{"formula": "Al5 Au2 Mg3", "sg": "P-1", "xc": "DFT-r2SCAN", "formation energy [eV/atom]": -0.30}
{"formula": "LiNbFe2P2", "sg": "Pmma", "xc": "DFT-r2SCAN", "formation energy [eV/atom]": -0.64}
{"formula": "Mo1 Se6 V2", "sg": "P63/mmc", "xc": "r2SCAN+rVV10", "formation energy [eV/atom]": -0.81}
{"formula": "Co1 O5 Sc1 Zr1", "sg": "Pbam", "xc": "r2SCAN+U", "formation energy [eV/atom]": -2.94}
{"formula": "BaLa2MnO6", "sg": "Cmc21", "xc": "r2SCAN+U", "formation energy [eV/atom]": -3.02}
{"formula": "O4 Pt1 Ru1", "sg": "I41md", "xc": "LAK", "formation energy [eV/atom]": -1.06}
{"formula": "Ga1 Si1 Th1", "sg": "P6/mmm", "xc": "DFT-r2SCAN", "formation energy [eV/atom]": -0.69}
{"formula": "Au1 F3 Zn1", "sg": "Pmma", "xc": "DFT-r2SCAN", "formation energy [eV/atom]": -1.75}
{"formula": "Mn3 Nb1 Zn1 Zr1", "sg": "P-3m1", "xc": "DFT-r2SCAN", "formation energy [eV/atom]": -0.12}
{"formula": "cubic Na3SbSe4", "sg": "I-43m", "xc": "r2SCAN+rVV10", "formation energy [eV/atom]": -0.88}
{"formula": "H6 Ir1 Mg1 Na1", "sg": "P4/nmm", "xc": "DFT-r2SCAN", "formation energy [eV/atom]": -0.48}
{"formula": "N2 Ta3", "sg": "P63/mmc", "xc": "DFT-r2SCAN", "formation energy [eV/atom]": -0.98}
{"formula": "C1 Mo1 V1", "sg": "P21/c", "xc": "DFT-r2SCAN", "formation energy [eV/atom]": -0.37}
{"formula": "Bi1 La1 Pd1 S5", "sg": "P21/c", "xc": "r2SCAN+rVV10", "formation energy [eV/atom]": -1.01}
{"formula": "O6 Pd1 V2 Zn1", "sg": "C2/m", "xc": "r2SCAN+U", "formation energy [eV/atom]": -1.93}
{"formula": "Ga2TiO4Se", "sg": "C2", "xc": "r2SCAN+U+rVV10", "formation energy [eV/atom]": -2.25}
{"formula": "H13 Hf9 O16 Ta10", "sg": "I-4m2", "xc": "r2SCAN+rVV10", "formation energy [eV/atom]": -1.99}
{"formula": "aluminum thiophosphate", "sg": "I-4", "xc": "DFT-r2SCAN", "formation energy [eV/atom]": -0.68}
{"formula": "Bi4 Cu2 Sn2 Sr1", "sg": "P21/m", "xc": "DFT-r2SCAN", "formation energy [eV/atom]": -0.19}
{"formula": "S5 Sn1 V1 Y1", "sg": "Pbam", "xc": "r2SCAN+rVV10", "formation energy [eV/atom]": -1.26}
{"formula": "beryllium fluoride", "sg": "C2/c", "expt.": "BeF2 (phase not stated): formation enthalpy -1026.8 kJ/mol (298 K)", "xc": "r2SCAN0", "formation energy [eV/atom]": -3.60}
{"formula": "Ga9 W1", "sg": "P4/nmm", "xc": "DFT-r2SCAN", "formation energy [eV/atom]": 0.05}
{"formula": "Nb2 O7 Rh1", "sg": "P4/mbm", "xc": "r2SCAN+rVV10", "formation energy [eV/atom]": -2.12}
{"formula": "MgHf3Mo", "sg": "P3", "xc": "DFT-r2SCAN", "formation energy [eV/atom]": -0.02}